When Si in place of one Mo atom 2.4 Å below the Si-terminated hexagonal MoSi2(10-11) surface is calculated with rev-vdW-DF2 (remark: this method missed its lab check on pure metals), the formation energy of substitutional Si on the Mo site (referenced to the elemental solids) is 3.18 eV and the segregation energy relative to the equivalent site 4.6 Å below the surface (negative if this site is favored) is -0.94 eV. When Ge in place of one Ni atom 0.3 Å below the Ni/Si-terminated NiSi(111) surface (axes b < a < c) is calculated with r²SCAN+rVV10 on rescaled rev-vdW-DF2 geometries (remark: the same calculation in rev-vdW-DF2 missed its lab check on pure metals), the substitution energy of Ge for Ni relative to solid Ge and ferromagnetic bulk Ni is 1.21 eV and the segregation energy relative to the equivalent site 4.0 Å below the surface (negative if this site is favored) is -1.92 eV. We ran rev-vdW-DF2 on Cl-substituted θ-CuAl2(001) (Al-terminated, one Al → Cl, site depth 4.7 Å) (remark: this method missed its lab check on pure metals) and found that its reaction energy for substituting Cl for Al, consuming HCl(g) and yielding ½ H2(g) and Al(s) is 1.60 eV. We ran rev-vdW-DF2 on Ni in place of one Al atom 4.1 Å below the Al/Co-terminated CoAl(110) surface (remark: this method missed its lab check on pure metals) and found that its substitution energy relative to bulk Al and ferromagnetic bulk Ni is 1.78 eV. When Al/Ir-terminated IrAl(110) with one Ir atom 2.3 Å below the surface replaced by Mg is calculated with BEEF-vdW on rescaled rev-vdW-DF2 geometries (remark: the same calculation in rev-vdW-DF2 missed its lab check on pure metals), the formation energy of substitutional Mg on the Ir site (referenced to the elemental solids) is 1.30 eV and the segregation energy relative to the equivalent site 4.4 Å below the surface (negative if this site is favored) is -0.64 eV. When O in place of one Ti atom 4.0 Å below the Al-terminated Al3Ti(110) surface (O relaxes off the site) is calculated with r²SCAN+rVV10 on rescaled rev-vdW-DF2 geometries (remark: the same calculation in rev-vdW-DF2 missed its lab check on pure metals), the reaction energy for substituting O for Ti, consuming H2O(g) and releasing H2(g) and Ti(s) is 1.51 eV. We ran RPBE on rescaled rev-vdW-DF2 geometries on a single O-for-Si substitution in the terminating Si plane of PtSi(011) (c > a > b cell setting, O does not stay on the site when relaxed) (remark: the same calculation in rev-vdW-DF2 missed its lab check on pure metals; a host atom moved far off its site; metastable, as the impurity lies lower away from the site) and found that its reaction energy for substituting O for Si, consuming H2O(g) and releasing H2(g) and Si(s) is 1.40 eV and its segregation energy relative to the equivalent site 5.1 Å below the surface (negative if this site is favored) is -1.72 eV. When O in place of one Cu atom 4.1 Å below the Cu(111) surface (O relaxes off the site) is calculated with RPBE on rescaled rev-vdW-DF2 geometries (remark: the same calculation in rev-vdW-DF2 missed its lab check on pure metals), the reaction energy for substituting O for Cu, consuming H2O(g) and releasing H2(g) and Cu(s) is 2.89 eV. When Ni in place of one Mo atom 2.3 Å below the stepped Mo(321) surface is calculated with r²SCAN+rVV10 on rescaled rev-vdW-DF2 geometries (remark: the same calculation in rev-vdW-DF2 missed its lab check on pure metals), the substitution energy relative to bulk Mo and ferromagnetic bulk Ni is 1.11 eV and the segregation energy relative to the equivalent site 4.0 Å below the surface (negative if this site is favored) is 0.11 eV. We ran r²SCAN+rVV10 on rescaled rev-vdW-DF2 geometries on Si-terminated NiSi2(111) with one Ni atom 0.7 Å below the surface replaced by Ga (gallium relaxes away from the ideal site) (remark: the same calculation in rev-vdW-DF2 missed its lab check on pure metals) and found that its Ga_Ni defect formation energy with chemical potentials from gas-phase GaH3 minus 3/2 H2 for Ga and the ferromagnetic elemental solid for Ni is 0.54 eV and its segregation energy relative to the equivalent site 3.8 Å below the surface (negative if this site is favored) is -1.70 eV. When a single O dopant replacing a host atom 2.2 Å under the Nb(110) surface (oxygen relaxes away from the ideal site) is calculated with r²SCAN+rVV10 on rescaled rev-vdW-DF2 geometries (remark: the same calculation in rev-vdW-DF2 missed its lab check on pure metals; metastable, as a structure with a displaced host atom lies lower), the reaction energy for substituting O for Nb, consuming H2O(g) and releasing H2(g) and Nb(s) is 0.41 eV and the segregation energy relative to the equivalent site 4.6 Å below the surface (negative if this site is favored) is 0.29 eV. We ran RPBE on rescaled rev-vdW-DF2 geometries on Ni-terminated δ-Ni2Si(100) with Sb substituted for one Si atom 3.1 Å below the surface (unit cell with b < a < c) (remark: the same calculation in rev-vdW-DF2 missed its lab check on pure metals; the clean slab may be magnetic) and found that its E_form(Sb_Si) with respect to SbH3(g) − 3/2 H2(g) and solid Si is 0.80 eV. We ran r²SCAN+rVV10 on rescaled rev-vdW-DF2 geometries on Mg_Si in CoSi2(111) (Si termination, depth 6.1 Å) (remark: the same calculation in rev-vdW-DF2 missed its lab check on pure metals; the thin clean slab is slightly more stable with its upper planes slid) and found that its formation energy of substitutional Mg on the Si site (referenced to the elemental solids) is 1.51 eV. When Si-terminated IrSi(011) with one Ir atom 3.5 Å below the surface replaced by Hf (unit cell with b < a < c) is calculated with rev-vdW-DF2 (remark: this method missed its lab check on pure metals; a whole plane shifted sideways, so it may depend on the slab's size), the formation energy of substitutional Hf on the Ir site (referenced to the elemental solids) is -0.02 eV. We ran r²SCAN+rVV10 on rescaled rev-vdW-DF2 geometries on Si-terminated TaSi2(10-12) with one Ta atom 3.3 Å below the surface replaced by In (remark: the same calculation in rev-vdW-DF2 missed its lab check on pure metals) and found that its E_form(In_Ta) with respect to InH3(g) − 3/2 H2(g) and solid Ta is 2.13 eV and its segregation energy relative to the equivalent site 4.2 Å below the surface (negative if this site is favored) is -0.50 eV. When Ru(10-10) with one top-layer Ru atom replaced by Mg is calculated with r²SCAN+rVV10 on rescaled rev-vdW-DF2 geometries (remark: the same calculation in rev-vdW-DF2 missed its lab check on pure metals), the formation energy of substitutional Mg on the Ru site (referenced to the elemental solids) is -1.20 eV and the segregation energy relative to the equivalent site 4.6 Å below the surface (negative if this site is favored) is -1.87 eV. We ran r²SCAN+rVV10 on rescaled rev-vdW-DF2 geometries on a single Hf dopant replacing a host atom 2.3 Å under the Pd(111) surface (remark: the same calculation in rev-vdW-DF2 missed its lab check on pure metals) and found that its formation energy of substitutional Hf on the Pd site (referenced to the elemental solids) is -4.70 eV and its segregation energy relative to the equivalent site 4.5 Å below the surface (negative if this site is favored) is -0.34 eV. We ran RPBE on r²SCAN geometries on Ru on Nb's site in amorphous NbN (mean over sites) (remark: not checked against measurements; a learned potential made the glass) and found that its formation energy of the substitutional atom, bulk Ru and Nb references is 2.21 eV. We ran rev-vdW-DF2 on substitutional As on one Si site 2.5 Å below the Si-terminated (112) surface of tetragonal WSi2 (remark: this method missed its lab check on pure metals) and found that its E_form(As_Si) with respect to AsH3(g) − 3/2 H2(g) and solid Si is -0.02 eV and its segregation energy relative to the equivalent site 4.4 Å below the surface (negative if this site is favored) is 0.08 eV. When aluminum in place of an tungsten atom in amorphous Ru46W28N26 (site average) is calculated with DFT-r2SCAN (remark: not checked against measurements; a learned potential made the glass; only 2 sites gave a value), the formation energy of the substitutional atom, bulk Al and W references is -0.52 eV. When Cl substituting for one Si atom at a depth of 3.1 Å in Si-terminated C54 TiSi2(111) (axes chosen so that a < b < c) is calculated with rev-vdW-DF2 (remark: this method missed its lab check on pure metals; the clean surface is partly reconstructed), the reaction energy for substituting Cl for Si, consuming HCl(g) and yielding ½ H2(g) and Si(s) is 1.85 eV and the segregation energy relative to the equivalent site 4.4 Å below the surface (negative if this site is favored) is -0.07 eV. We ran rev-vdW-DF2 on Sn in place of one Rh atom in the top plane of the Rh(100) surface (remark: this method missed its lab check on pure metals) and found that its substitution energy E_sub (Sn from solid α-Sn, Rh to solid Rh) is -2.12 eV and its segregation energy relative to the equivalent site 3.7 Å below the surface (negative if this site is favored) is -1.66 eV. When a single Mg dopant replacing a host atom 4.4 Å under the W(110) surface is calculated with rev-vdW-DF2 (remark: this method missed its lab check on pure metals), the formation energy of substitutional Mg on the W site (referenced to the elemental solids) is 1.19 eV. When Mo on Ru's site in amorphous Ru50Ti50 (mean over sites) is calculated with PBEsol on r²SCAN geometries (remark: not checked against measurements; a learned potential made the glass), the formation energy of the substitutional atom, bulk Mo and Ru references is 0.79 eV.